DFT results

amorphous Si3N4 with 4.3 NH2 and 4.3 NH per nm², MoCl5 adsorbed on a full inhibitor layer of benzotriazole (bound by benzotriazole + NH2* → C6H4N3* + NH3; 3.4 per nm²), less one molecule per cell,, 1.16 nm² cell
functional: r2SCAN+rVV10
remark: not checked against measurements; one patch of a glass that a learned potential made; the slab has a lower form
E_ads of the molecule (negative = bound): -1.24 eV

bare (0001) face of cobalt, HfCl4 adsorbed on a full inhibitor layer of ethanol (bound by EtOH → C2H5O* + ½ H2; 5.4 per nm²), less one molecule per cell,, surface cell area 1.47 nm²
functional: optB88-vdW//r2SCAN+rVV10
remark: not checked against measurements; it binds more strongly between the inhibitors; the reference layer relaxed to a lower form
E_ads of the molecule (negative = bound): -0.45 eV

bare Cu(100), H2 adsorbed, 1.01 nm² cell
functional: RPBE//r2SCAN+rVV10
remark: not checked against measurements
E_ads of the molecule (negative = bound): 0.26 eV

bare (110) face of tungsten, methanesulfonic acid adsorbed, surface cell area 1.13 nm²
functional: rev-vdW-DF2//r2SCAN+rVV10
remark: this method missed its lab check on desorption; a lower, reacted state exists
E_ads of the molecule (negative = bound): -1.01 eV

a-SiO₂ slab with 4.1 surface OH per nm², RuO4 adsorbed on a full inhibitor layer of trimethoxy(phenyl)silane (bound by SiPh(OMe)3 + H* → SiC8H11O2* + CH4O; 2.1 per nm²), surface cell area 1.45 nm²
functional: r2SCAN+rVV10
remark: not checked against measurements; one patch of a glass that a learned potential made; the slab has a lower form
E_ads of the molecule (negative = bound): -0.53 eV

amorphous MoO₃ with 4.1 OH/nm² (model of the native oxide on Mo), HfCl4 adsorbed on a full inhibitor layer of acetic acid (bound by AcOH + OH* → C2H3O2* + H2O; 4.1 per nm²), less one molecule per cell,, surface cell area 1.46 nm²
functional: optB88-vdW//r2SCAN+rVV10
remark: not checked against measurements; a better pose may have been missed; a structure isn't fully relaxed; one patch of a glass that a learned potential made; the reference layer relaxed to a lower form
E_ads of the molecule (negative = bound): -1.07 eV

chlorine-passivated Si₀.₅Ge₀.₅(100)-(2×1) surface with a single Cl on every dimer atom, PCl3 adsorbed, surface cell area 1.22 nm²
functional: r2SCAN+rVV10
remark: not checked against measurements; one random arrangement of the alloy
E_ads of the molecule (negative = bound): -0.31 eV

a-HfO₂ slab with 6.7 surface OH per nm², phenylphosphonic acid adsorbed, surface cell area 1.19 nm²
functional: rev-vdW-DF2//r2SCAN+rVV10
remark: not checked against measurements; one patch of a glass that a learned potential made
E_ads of the molecule (negative = bound): -1.86 eV

clean (100)-oriented TiN surface, HfI4 adsorbed, surface cell area 1.16 nm²
functional: r2SCAN+rVV10
remark: not checked against measurements
E_ads of the molecule (negative = bound): -3.93 eV

amorphous Al2O3 with 7.2 OH per nm², carrying the product of O-H* + Ru(tmm)(CO)3 → O-Ru(CO)3(tmm·H)*, H2 adsorbed, 1.11 nm² cell
functional: optB88-vdW//r2SCAN+rVV10
remark: not checked against measurements; one patch of a glass that a learned potential made; the precursor's own reaction is doubtful; the slab has a lower form
E_ads of the molecule (negative = bound): -0.16 eV

bare Ru(0001), methoxo(methyl)bis(methylcyclopentadienyl)hafnium adsorbed on a full inhibitor layer of butylphosphonic acid (bound by BuPO3H2 → PC4H10O3* + ½ H2; 5.7 per nm²), less one molecule per cell,, 1.57 nm² cell
functional: rev-vdW-DF2//r2SCAN+rVV10
remark: not checked against measurements; includes a rearrangement of the surface; the reference layer relaxed to a lower form
E_ads of the molecule (negative = bound): -0.73 eV

bare (110) face of molybdenum, bis(acetylacetonato)dioxomolybdenum adsorbed on a full inhibitor layer of (dimethylamino)trimethylsilane (bound by SiMe3(NMe2) → SiC5H14N* + ½ H2; 2.0 per nm²), less one molecule per cell,, surface cell area 1.54 nm²
functional: r2SCAN+rVV10
remark: not checked against measurements
E_ads of the molecule (negative = bound): -5.73 eV

hydroxylated monoclinic ZrO2(-111), with 4.5 bridging OH per nm², carrying the product of O-H* + RuCp2 → O-Ru(C5H5)* + CpH, H2 adsorbed, surface cell area 1.33 nm²
functional: rev-vdW-DF2//r2SCAN+rVV10
remark: not checked against measurements; the precursor's own reaction is doubtful
E_ads of the molecule (negative = bound): -0.05 eV

Cu2O(100) with 5.6 bridging OH per nm² (a model of copper's native oxide), acetic acid adsorbed, 1.43 nm² cell
functional: HSE06-D3(BJ)//r2SCAN+rVV10
remark: not checked against measurements
E_ads of the molecule (negative = bound): -0.89 eV

clean (001) surface of C54-TiSi₂, tricarbonyl(trimethylenemethane)ruthenium adsorbed on a full inhibitor layer of bis(dimethylamino)dimethylsilane (bound by SiMe2(NMe2)2 → SiC4H12N* + C2H6N*; 1.3 per nm²), surface cell area 1.57 nm²
functional: rev-vdW-DF2//r2SCAN+rVV10
remark: not checked against measurements; includes a rearrangement of the surface; the slab has a lower form
E_ads of the molecule (negative = bound): -0.90 eV

AlN(0001), with NH2 on three in four of the top Al atoms and NH3 on the rest, methoxo(methyl)bis(methylcyclopentadienyl)hafnium adsorbed, 1.00 nm² cell
functional: r2SCAN+rVV10
remark: not checked against measurements; the polar slab has an unscreened field
E_ads of the molecule (negative = bound): -0.82 eV